Task: estimate the a mean-field microkinetic model on optB88-vdW//rev-vdW-DF2 (worse than guessing on published processes) result for thermal ALD of molybdenum films on Mo(321) from Mo(CO)6, with CH3OH as the second reactant (doses: 10 Pa for 2 s then 100 Pa for 10 s, with 5 s purges) (remark: this model missed its lab check; every site acts as a step edge in the model; the model has no sink for the precursor's carbon, so any that stays limits growth; saturation is unsure, as dense layers rebuild the surface; no growth of Mo, with solid C favoured; that may be false, as this functional puts deposition too far uphill; the precursor alone deposits more if its residues can form a compound).
Answer: net number of Mo atoms deposited per unit area per cycle at 100 °C 0.00 atoms/nm², net number of Mo atoms deposited per unit area per cycle at 200 °C 0.00 atoms/nm² and net number of Mo atoms deposited per unit area per cycle at 300 °C 0.00 atoms/nm²